Simulation summary

Calculations on SiH<sub>2</sub>I<sub>2</sub> on Si-terminated TiSi(210) (b < c < a setting) with detailed balance with unit sticking on r²SCAN+rVV10//rev-vdW-DF2 (remark: the same calculation in rev-vdW-DF2 missed its lab check on binding energies; some starts fell apart, so it may be short-lived) yield a common logarithm of the desorption rate coefficient k<sub>des</sub> in s⁻¹ at 200 °C of -4.1, a common logarithm of the desorption rate coefficient k<sub>des</sub> in s⁻¹ at 300 °C of -0.5 and a common logarithm of the desorption rate coefficient k<sub>des</sub> in s⁻¹ at 400 °C of 2.1. Calculations on SiH<sub>3</sub>OC(CH<sub>3</sub>)(CHC(CH<sub>3</sub>)(O))* on Mo(321) with detailed balance with unit sticking on RPBE//rev-vdW-DF2 (remark: the same calculation in rev-vdW-DF2 missed its lab check on binding energies; a lower, chelated state may have been missed; some starts fell apart, so it may be short-lived) yield a common logarithm of the desorption rate coefficient k<sub>des</sub> in s⁻¹ at 200 °C of -7.3, a common logarithm of the desorption rate coefficient k<sub>des</sub> in s⁻¹ at 300 °C of -2.5 and a common logarithm of the desorption rate coefficient k<sub>des</sub> in s⁻¹ at 400 °C of 0.8. With detailed balance with unit sticking on optB88-vdW//rev-vdW-DF2, we obtain for Al(CH<sub>3</sub>)Cl<sub>2</sub> on Al/Co-terminated CoAl(110) (remark: the same calculation in rev-vdW-DF2 missed its lab check on binding energies; some starts fell apart, so it may be short-lived) a common logarithm of the desorption rate coefficient k<sub>des</sub> in s⁻¹ at 200 °C of -1.2, a common logarithm of the desorption rate coefficient k<sub>des</sub> in s⁻¹ at 300 °C of 1.9 and a common logarithm of the desorption rate coefficient k<sub>des</sub> in s⁻¹ at 400 °C of 4.1. With detailed balance with unit sticking on optB88-vdW//rev-vdW-DF2, we obtain for atomic F adsorbed on Rh(211) (remark: the same calculation in rev-vdW-DF2 missed its lab check on binding energies) a common logarithm of the desorption rate coefficient k<sub>des</sub> in s⁻¹ at 200 °C of -30.7, a common logarithm of the desorption rate coefficient k<sub>des</sub> in s⁻¹ at 300 °C of -22.8 and a common logarithm of the desorption rate coefficient k<sub>des</sub> in s⁻¹ at 400 °C of -17.3. With detailed balance with unit sticking on rev-vdW-DF2, we obtain for cyclo[CH2CH2CH2CH2CH2CH2CH2CH2] adsorbed on Ru(0001) (remark: this method missed its lab check on binding energies) a common logarithm of the desorption rate coefficient k<sub>des</sub> in s⁻¹ at 200 °C of 7.6, a common logarithm of the desorption rate coefficient k<sub>des</sub> in s⁻¹ at 300 °C of 9.2 and a common logarithm of the desorption rate coefficient k<sub>des</sub> in s⁻¹ at 400 °C of 10.2. Calculations on PH<sub>3</sub> on Co/Si-terminated CoSi<sub>2</sub>(110) with detailed balance with unit sticking on rev-vdW-DF2 (remark: this method missed its lab check on binding energies) yield a common logarithm of the desorption rate coefficient k<sub>des</sub> in s⁻¹ at 200 °C of 2.1, a common logarithm of the desorption rate coefficient k<sub>des</sub> in s⁻¹ at 300 °C of 4.5 and a common logarithm of the desorption rate coefficient k<sub>des</sub> in s⁻¹ at 400 °C of 6.1. Calculations on SiCl3CH3 adsorbed on Si-terminated ZrSi2(021) (axes c < a < b) with detailed balance with unit sticking on r²SCAN+rVV10//rev-vdW-DF2 (remark: the same calculation in rev-vdW-DF2 missed its lab check on binding energies) yield a common logarithm of the desorption rate coefficient k<sub>des</sub> in s⁻¹ at 200 °C of 12.2, a common logarithm of the desorption rate coefficient k<sub>des</sub> in s⁻¹ at 300 °C of 12.8 and a common logarithm of the desorption rate coefficient k<sub>des</sub> in s⁻¹ at 400 °C of 13.2. Calculations on SiH<sub>2</sub>Br<sub>2</sub>(ads) on the mixed Si–Ti termination of C54-TiSi<sub>2</sub>(131) (unit cell edges a < b < c) with detailed balance with unit sticking on rev-vdW-DF2 (remark: this method missed its lab check on binding energies; an adsorbate has partly split; some starts fell apart, so it may be short-lived) yield a common logarithm of the desorption rate coefficient k<sub>des</sub> in s⁻¹ at 200 °C of -4.0, a common logarithm of the desorption rate coefficient k<sub>des</sub> in s⁻¹ at 300 °C of -0.4 and a common logarithm of the desorption rate coefficient k<sub>des</sub> in s⁻¹ at 400 °C of 2.1. With detailed balance with unit sticking on r²SCAN+rVV10//rev-vdW-DF2, we obtain for AlCl2F adsorbed on Al-terminated Al3Ta(110) (remark: the same calculation in rev-vdW-DF2 missed its lab check on binding energies) a common logarithm of the desorption rate coefficient k<sub>des</sub> in s⁻¹ at 200 °C of -9.6, a common logarithm of the desorption rate coefficient k<sub>des</sub> in s⁻¹ at 300 °C of -5.0 and a common logarithm of the desorption rate coefficient k<sub>des</sub> in s⁻¹ at 400 °C of -1.8. With detailed balance with unit sticking on RPBE//rev-vdW-DF2, we obtain for Al(C<sub>2</sub>H<sub>5</sub>)Cl<sub>2</sub> on Al/Ir-terminated IrAl(110) (remark: the same calculation in rev-vdW-DF2 missed its lab check on binding energies) a common logarithm of the desorption rate coefficient k<sub>des</sub> in s⁻¹ at 200 °C of 8.9, a common logarithm of the desorption rate coefficient k<sub>des</sub> in s⁻¹ at 300 °C of 10.4 and a common logarithm of the desorption rate coefficient k<sub>des</sub> in s⁻¹ at 400 °C of 11.5. With detailed balance with unit sticking on rev-vdW-DF2, we obtain for SiHI3 adsorbed on Si-terminated NbSi2(10-12) (remark: this method missed its lab check on binding energies; an adsorbate has partly split; some starts fell apart, so it may be short-lived) a common logarithm of the desorption rate coefficient k<sub>des</sub> in s⁻¹ at 200 °C of -0.2, a common logarithm of the desorption rate coefficient k<sub>des</sub> in s⁻¹ at 300 °C of 2.7 and a common logarithm of the desorption rate coefficient k<sub>des</sub> in s⁻¹ at 400 °C of 4.8. Calculations on Si<sub>3</sub>H<sub>8</sub> on Si-terminated HfSi(210) (b < c < a setting) with detailed balance with unit sticking on r²SCAN+rVV10//rev-vdW-DF2 (remark: the same calculation in rev-vdW-DF2 missed its lab check on binding energies; an adsorbate has partly split) yield a common logarithm of the desorption rate coefficient k<sub>des</sub> in s⁻¹ at 200 °C of -8.3, a common logarithm of the desorption rate coefficient k<sub>des</sub> in s⁻¹ at 300 °C of -3.4 and a common logarithm of the desorption rate coefficient k<sub>des</sub> in s⁻¹ at 400 °C of 0.0.